First-principles data

Q: What does WC give for cubic PbHfO3 (remark: doubtful)?
A: The hole mass (harmonic mean over directions) is 0.468 m_e.